r2SCAN+rVV10 predicts that polar orthorhombic (Pca21) HfO2 with Sr on 6.25% of the cation sites and Mo on 6.25% of the cation sites (stress-free, one quasi-random Hf28Sr2Mo2O64 cell) (remark: not checked against measurements) has a mean electronic dielectric constant of 4.94.

DD-r2SCAN predicts that Au on Si's site next to interstitial O in diamond cubic Si [Fd-3m] (net spin 1 μB at charge 0 and 0 μB at charge -1) has a (0/−) charge transition level above the VBM of 0.71 eV and a (0/−) charge transition level below the CBM of 0.43 eV.

r2SCAN+rVV10 on rescaled r2SCAN geometries predicts that one N atom captured by the Ru monovacancy in RuO₂ [P4₂/mnm, #136] (N neighboring 1 O, after a single O hop from its own site to one normally held by Ru) (remark: not checked against measurements; run without spin, though r2SCAN would give the crystal moments) has a ZPE-uncorrected E_bind(N_i–vacancy) with attraction taken as positive of 2.79 eV and a N–vacancy binding energy (relative to interstitial N, positive for attraction, with r2SCAN ZPE correction) of 2.76 eV.

PBEsol ΔSCF on r2SCAN+rVV10 geometries predicts that a C atom (in C5H16NSi, which has no bond to the surface; bonded to 3 H and Si; C-Si 1.85 Å; one of 2 alike) of reacted SiMe3(NMe2) (turned into C5H16NSi (with H from the slab, with no bond to the surface)) on GaN(0001), with OH on three in four of the top Ga atoms and H2O on the rest (coverage 0.95 per nm²) (remark: not checked against measurements; the slab has an unscreened polarization field; the surface is metastable, as it has a lower form; other products may be lower) has a C 1s binding energy shift vs. C bound to 3 H and Si in gas-phase DMATMS of 0.23 eV.

optB86b-vdW on r2SCAN geometries gives Rh in an interstitial position (Rhᵢ) in Ti₃SiC₂ [P6₃/mmc, #194] (remark: not checked against measurements) a Rh defect formation energy (reference: elemental bulk Rh) of 0.29 eV.

r2SCAN+rVV10 predicts that an I atom (bonded to In; accepting 2 H bonds from O; one of 3 alike) of intact adsorbed InI3 on hydroxyl-covered (0001) face of alpha-Al₂O₃ bearing 15.3 bridged OH groups per square nanometre (adsorbed at an areal density of 0.73/nm²) has a length of the I–In bond of 2.84 angstrom, a shortest H···acceptor distance among hydrogen bonds accepted from O of 2.66 angstrom and a height z (z = 0 at the top heavy atom of the adsorbate-free surface) of 3.0 angstrom.

PBEsol predicts that interstitial O at the prismatic ⟨a⟩ edge dislocation in Zr [P63/mmc] (Burgers vector 1/3⟨11-20⟩, line along [0001], glide plane (1-100), one defect per 10.2 Å of line) (remark: the same calculation in r2SCAN missed its lab check in other metals) has a binding energy to the dislocation (positive = attractive) of 0.09 eV.

r2SCAN gives an O atom (bonded to 2 In and 1 Ga; 3.82 Å from the defect) at interstitial H (charge -1; as a hydroxyl; nearest metals Ga at 2.4 Å, Ga at 2.6 Å, Ga at 2.6 Å, In at 2.7 Å and In at 3.4 Å) in amorphous indium-gallium oxide (1:1 In:Ga) (remark: such values missed their lab check; a learned potential made the glass; metals trap two of the electrons, and in HSE06 such forms are almost never as stable as charge +1) a NQCC C_Q for ¹⁷O of 3.86 MHz and a quadrupolar asymmetry parameter ηQ of 0.24.

rev-vdW-DF2 gives NH₃ adsorbed on a silicon-terminated NbSi₂(10-12) slab precovered with 5.9 nitrogen atoms per nm² (1.53 nm² surface supercell) (remark: this method missed its lab check on clean surfaces; the surface itself rearranges; the layer rearranges into a lower form than its reference; an adsorbed state may be short-lived) an adsorption energy ΔE_ads (exothermic negative) of -1.08 eV and a shift in adsorption energy vs. the clean surface (positive if weaker) of -0.19 eV.

r2SCAN+rVV10 predicts that a lone Sn ad-atom on Pt(100) has a d_min(adatom–Pt) at the saddle point of the lowest-energy hopping path of 2.55 angstrom, a transition-state height above the clean surface's topmost atom, for the lowest-barrier hop of 2.17 angstrom, an atoms-in-molecules (AIM) charge at the saddle point of the minimum-barrier hop of 0.82 e and an absolute Hirshfeld spin moment of the adatom at the saddle point of the easiest hop of 0.00 Bohr magnetons.

optB88-vdW//rev-vdW-DF2 predicts that the reaction Ir(EtCp)(cod)* + H* → Ir(cod)* + EtCpH* on Ir(211) (EtCpH: 1-ethylcyclopentadiene, cod: 1,5-cyclooctadiene) (remark: the same calculation in rev-vdW-DF2 missed its lab check; an adsorbate's ring lies on the surface, and has nearly left its metal; the saddle is only one stage's, and another may be higher; the barrier may be far too high, as the path may not begin at the reactant's lowest pose; DFT didn't follow the whole path) has an activation energy relative to the separately adsorbed reactants of 1.47 eV.

HSE06 predicts that the vacancy–Li complex (V_O–Li_Ga) in beta-Ga₂O₃ [C2/m, #12] (charge +2, spin 1, on the Ga site with 4 O at a mean 1.84 Å and the O site with 3 Ga at a mean 1.91 Å, about Cs symmetry, nucleus: Ga with 4 O at 1.83 to 1.89 Å, 1.89 Å from the atom with the most spin, mean of 2 alike) (remark: the isotropic part lacks core polarization) has an A_iso(⁶⁹Ga) of -36.4 MHz and a Ga-69 dipolar hyperfine constant A_dip (A∥ = A_iso + 2A_dip) of 0.60 MHz.